Task: estimate the DFT (r2SCAN) result for a Ge–vacancy defect pair (GeSi–VSi) in beta-Si3N4 (net charge -2, on the nitrogen lattice site with 3 N–Si bonds of 1.73 Å).
Answer: Q_N (Bader, single atom at r = 1.3 Å from the defect centre) -1.27 e, Q_N (Bader, single atom at r = 2.2 Å from the defect centre) -2.05 e, Q_Si (Bader, single atom at r = 2.3 Å from the defect centre) 3.09 e, average Bader charge of 2 N atoms 2.6 Å from the defect center -2.12 e, Q_N (Bader, single atom at r = 2.7 Å from the defect centre) -1.56 e and average Bader charge of 2 N atoms 2.9 Å from the defect center -2.24 e